Calculated properties

[HISS] regular Zn–O bond near the interface between amorphous InGa3Zn2O8 and amorphous HfO2 on top of it, 0.3 Å into the amorphous HfO2 from interface 1, total charge 0, reaction: Zn-O + H2O → Zn-OH + H-O (remark: one path at one site in one model; an end point may not be fully relaxed; the path dips below its end; not checked against measurements): backward barrier = 0.64 eV, reaction energy, ΔE = 0.56 eV
[r2SCAN+rVV10] β-Si3N4(10-10) with NH2 and NH coverages of 4.5 and 4.5 nm⁻², etch step (*N)3Si(NH2) + HF(g) + HF(g) → (*N)2SiF(NH2) + *NH + HF(g) (HF breaking the Si-N back bond, with a second HF as the proton's relay), 1.32 nm² cell (remark: this method missed its lab check on barriers; a higher saddle may lie on the way; a lower path may exist; the saddle covers only a later part of the step; the saddle covers only part of the step): transition-state energy relative to the adsorbed products = 1.52 eV
[HISS] a regular Si-Si bond near the interface of SiO2 on Si(001), 0.2 Å into the amorphous SiO2 from interface 2, total charge 0, reaction: Si-Si + HCl → Si-Cl + H-Si (remark: one path at one site in one model; an end point may not be fully relaxed; more than one step, with one saddle converged; the path dips below its end; not checked against measurements): backward barrier = 1.03 eV
[HSE06-D3(BJ)//r2SCAN+rVV10] clean In-adatom InN(0001)-(2×2) surface, reaction H2O(g) → OH* + H* (dissociative adsorption; OH goes to the In rest atom and H to the In adatom) at an adatom and the nearest rest atom (bare In and bare In), 1.30 nm² cell (remark: r2SCAN+rVV10 missed its lab check on barriers; its electronic state is in doubt): reverse activation barrier Ea(rev) = 1.61 eV
[r2SCAN+rVV10] H-covered Si(110) surface, apart from the reacting sites, reaction Ge2H6(g) → GeH3* + GeH3* (dissociative adsorption; GeH3 goes to the Si atom and GeH3 to the Ge atom) at two bonded surface atoms (bare Si and bare Ge), 1.25 nm² cell (remark: this method missed its lab check on barriers; other bonds change too; the product isn't quite the equation's): reverse activation barrier Ea(rev) = 0.89 eV
[ωB97M-V//r2SCAN+rVV10] chlorinated rutile TiO2(110), with 2.6 terminal Cl and 2.6 bridging Cl per nm², etch step *TiCl2 + HCl(g) → *TiCl2-Cl + H (on 1 O) (HCl splitting its H-Cl bond), at a site where one Ti atom starts bonded to O at 1.83, O at 1.84, O at 1.96, O at 2.01, Cl at 2.47, Cl at 2.50 Å, 1.15 nm² cell (remark: not checked against measurements; a higher saddle may lie on the way; includes the strain of a crowded layer; other bonds change too; sensitive to the slab's thickness; the product isn't quite the equation's; the saddle covers only a later part of the step; the saddle covers only part of the step): barrier height for the reverse reaction = 1.00 eV
[r2SCAN+rVV10] GaN(0001), with three Cl for every four top Ga atoms, etch step *GaCl + *N + HF(g) + HF(g) → *GaCl-F + *N-H + HF(g) (HF splitting its H-F bond over GaCl and N, with a second HF as the proton's relay), at a site where one N atom starts bonded to Ga at 1.93, Ga at 1.94, Ga at 1.95, Ga at 1.98 Å, 1.05 nm² cell (remark: not checked against measurements; a higher saddle may lie on the way; other bonds change too; the polar slab has an unscreened field; the product isn't quite the equation's; the saddle covers only a later part of the step; the saddle covers only part of the step): reverse activation energy from an intermediate = 0.78 eV
[LC-ωPBE] trivalent Si center back-bonded to two Si atoms and one O atom near the Si(001)/HfO2 interface, 0.6 Å into the Si from interface 2, the lower (001) face of Si against HfO2, total charge 0, reaction: Si• + NH3 → Si-NH2 + H (remark: one path at one site in one model; the bonds that change differ from those named; the released atom ends up bonded, not free; not checked against measurements): backward barrier = 0.70 eV
[HSE06-D3(BJ)//r2SCAN+rVV10] Si(111) covered by 1 ML H (one per top Si atom), etch step (*Si)3SiF + HF(g) + NH3(g) → (*Si)2SiF2 + *SiH + NH3(g) (HF breaking the Si-Si back bond, with NH3 as the proton's relay), 1.15 nm² cell (remark: r2SCAN+rVV10 missed its lab check on barriers; a higher saddle may lie on the way; the saddle covers only a later part of the step; the saddle covers only part of the step): ETS − E_products(ads) = 1.45 eV
[r2SCAN] Si_2O≡Si dangling bond near the interface in Si(001)/SiO2/HfO2, 0.5 Å into the Si from interface 4, the lower (001) face of Si against SiO2, total charge +1, reaction: Si-H + H on an anion → bare Si + H2 (remark: one path at one site in one model; the same calculation in HSE06 missed its lab check): backward barrier = 0.60 eV
[HISS] O-vacancy defect near the interface of an amorphous ZrO2 film on amorphous Al2O3, 1.8 Å into the amorphous ZrO2 from interface 1, total charge +1, reaction: H in the O vacancy → the vacancy + H on a nearby anion (remark: one path at one site in one model; an end point may not be fully relaxed; the products have a lower arrangement; not checked against measurements): backward barrier = 0.24 eV
[HISS] an O vacancy near the interface of amorphous Al2O3 on amorphous InGaZnO4, 5.1 Å into the amorphous Al2O3 from interface 2, total charge +2, reaction: H in the O vacancy + H on a nearby anion → the vacancy + H2 (remark: one path at one site in one model; the products have a lower arrangement; not checked against measurements): backward barrier = 0.14 eV, reaction energy, ΔE = 1.01 eV
[r2SCAN+rVV10] pristine MgO(100), etch step *Mg + *OH + HCl(g) → *Mg-Cl + H2O(g) (HCl turning OH into H2O; once the site has reacted with 1 HCl), 1.41 nm² cell (remark: not checked against measurements; the product is barely a minimum): transition-state energy relative to the adsorbed products = 0.00 eV
[HSE06-D3(BJ)//r2SCAN+rVV10] SrTiO3(001) (tetragonal phase, SrO termination, no adsorbates), etch step *OH + *OH → *O + H2O(g) (H2O forming from OH and a neighbouring OH; once the site has reacted with 2 HCl), 1.21 nm² cell (remark: not checked against measurements; a higher saddle may lie on the way; the initial surface may have a lower form; the product is barely a minimum; the saddle covers only a later part of the step; the saddle covers only part of the step): ETS − E_products(ads) = 0.02 eV
[r2SCAN+rVV10] clean GaAs(001)-c(4×4)β surface, reaction AsH3(g) → AsH2* + H* (dissociative adsorption) at the two atoms of one dimer (bare As and bare As), the dimer is the middle one of its block, 1.28 nm² cell (remark: this method missed its lab check on barriers; other bonds change too): reverse activation barrier Ea(rev) = 0.49 eV
[RPBE] an O vacancy near the interface of amorphous Al2O3 on bixbyite In2O3(001), 2.4 Å into the bixbyite In2O3 from interface 1, total charge 0, reaction: the O vacancy + H2 → 2 H on its cations (remark: one path at one site in one model; the products have a lower arrangement; not checked against measurements): backward barrier = 1.19 eV, reaction energy, ΔE = -0.71 eV
[HSE06] Ge dangling bond backed by two Si and one Ge near the interface of SiO2 on relaxed Si0.25Ge0.75(001), 1.4 Å into the Si0.25Ge0.75 from interface 1, total charge +1, reaction: Ge-H + H in a bond of the channel → bare Ge + H2 (remark: one path at one site in one model; this method missed its lab check): backward barrier = 0.88 eV
[HISS] an O vacancy near the interface of amorphous Al2O3 on amorphous InGaZn4O7, 0.7 Å into the amorphous Al2O3 from interface 1, total charge +1, reaction: H in the O vacancy → the vacancy + H on a nearby anion (remark: one path at one site in one model; the products have a lower arrangement; not checked against measurements): backward barrier = 0.91 eV, reaction energy, ΔE = 1.12 eV
[ωB97M-V//r2SCAN+rVV10] chlorinated monoclinic HfO2(-111), with 9.2 Cl per nm², ligand transfer Cl* + CH3COOH → CH3COO* + HCl, which hands CH3COO to a top Hf atom (originally bonded to 4 O and 3 Cl), 1.31 nm² cell (remark: r2SCAN+rVV10 missed its lab check on barriers; a far lower form of the product probably exists; includes the strain of a crowded layer): ETS − E_products(ads) = 1.14 eV
[LC-ωPBE] (001) silicon with a Si4O5N2 overlayer, Si dangling bond (backed by three Si, a centre of the Pb family) near the interface, 0.9 Å into the Si from interface 1, total charge 0, reaction: Si• + H2 → Si-H + H (remark: one path at one site in one model; the released atom ends up bonded, not free; the same calculation in HSE06 missed its lab check): backward barrier = 0.56 eV
[RPBE//r2SCAN+rVV10] Ru(0001) with a terrace Cl density of 4.0 per nm², etch step *RuO3 + *Cl → RuO3Cl(g) (the Ru is an adatom, and takes Cl from the terrace), 1.01 nm² cell (remark: not checked against measurements; a higher saddle may lie on the way; a lower path may exist; a structure isn't fully relaxed; the product is barely a minimum): ETS − E_products(ads) = 0.05 eV
[LC-ωPBE] Ge dangling bond with mixed back-bonding (two O, one Ge) near GeO2-covered Ge(001), model 2, 1.1 Å into the amorphous GeO2 from interface 1, total charge 0, reaction: Ge• + HF → Ge-F + H (remark: one path at one site in one model; a route with other bond changes is lower; an end point may not be fully relaxed; more than one step, with one saddle converged; not checked against measurements): backward barrier = 1.12 eV
[RPBE] oxygen vacancy (V_O) close to the interface between amorphous SiO2 and amorphous InGaZnO4 (model 2), 1.8 Å into the amorphous SiO2 from interface 1, total charge 0, reaction: Si-Si + HF → Si-F + H-Si (remark: one path at one site in one model; may include a change elsewhere in the stack; not checked against measurements): backward barrier = 3.02 eV
[r2SCAN+rVV10] NiAl(110) with 1.1 Cl per nm² on its terrace, etch step *NiCl + *Cl → NiCl2(g) (the Ni is an adatom, and takes Cl from the terrace), 0.92 nm² cell (remark: not checked against measurements; a structure isn't fully relaxed; the saddle may be that of another motion): ETS − E_products(ads) = 0.19 eV